| Formula | Space group | Functional | Heat of formation [eV/atom] |
|---|---|---|---|
| Ru2GeZn | P4/mmm | SCAN+rVV10 | -0.15 |